## cubic Ba6HfO8 (space group Fm-3m, #225), p-type conduction
HSE06 + spin-orbit coupling results
max. power factor/τ (T = 300 K): 26 ×10¹⁰ W/(m K² s)
max. power factor/τ (T = 600 K): 44 ×10¹⁰ W/(m K² s)
max. power factor/τ (T = 900 K): 50 ×10¹⁰ W/(m K² s)

## cubic MnCu7 (space group Fm-3m, #225)
r2SCAN meta-GGA results
Mn-projected mean phonon frequency: 207 1/cm
Cu-projected mean phonon frequency: 162 1/cm

## tetragonal BaIr2B2 (space group I4/mmm, #139)
PBEsol + spin-orbit coupling results
plasma frequency: 3.2 eV
rms Fermi velocity √⟨v_F²⟩: 0.54 ×10⁶ m/s
N_↑(EF) + N_↓(EF): 0.23 per eV per atom
λe-ph: 0.26
transport EPC parameter: 0.26
median phonon energy weighted by α_tr²F(ω)/ω: 22 meV

## rhombohedral AlGeSe (space group R-3m, #166)
HSE06 + spin-orbit coupling results
S_undoped(600 K) with DOS scattering: 823 μV K⁻¹
S_undoped(900 K) with DOS scattering: 526 μV K⁻¹

## LiSiB6 (space group Cmce)
r2SCAN meta-GGA results
vibrational frequency with the highest IR intensity: 429 1/cm
infrared intensity IIR of the strongest IR-active phonon: 246 km/mol
total infrared intensity: 1307 km/mol
highest polar longitudinal optical phonon frequency: 955 1/cm

## orthorhombic perovskite sodium tantalate (space group Pnma, #62), CB electrons
r2SCAN + spin-orbit coupling results
Seebeck coefficient (1e+18 cm⁻³ doping, 300 K): -490 μV K⁻¹
Seebeck coefficient (1e+19 cm⁻³ doping, 300 K): -302 μV K⁻¹
Seebeck coefficient (1e+20 cm⁻³ doping, 300 K): -156 μV K⁻¹
Seebeck coefficient (1e+21 cm⁻³ doping, 300 K): -68 μV K⁻¹

## BaNdGaO4 (space group P212121)
r2SCAN meta-GGA results
single-crystal elastic constant C44: 57.1 GPa
single-crystal elastic constant C55: 67.9 GPa
single-crystal elastic constant C66: 34.3 GPa

## orthorhombic V2MoO8 (space group Cmm2, #35), p-type conduction
HSE06 + spin-orbit coupling results
Seebeck coefficient (1e+18 cm⁻³ doping, 900 K): 770 μV K⁻¹
Seebeck coefficient (1e+19 cm⁻³ doping, 900 K): 572 μV K⁻¹
Seebeck coefficient (1e+20 cm⁻³ doping, 900 K): 374 μV K⁻¹
Seebeck coefficient (1e+21 cm⁻³ doping, 900 K): 180 μV K⁻¹